Computed values

| Compound | Space group | System | Method | Volume [Å³/atom] |
|---|---|---|---|---|
| Si2C3 | #74 | +1.6% biaxial strain in the (010) plane | HSE06+D3(BJ) | 10.6 |
| Ru3RhCo6 | P3m1 | - | SevenNet-l3i5 (machine-learned potential) | 12.5 |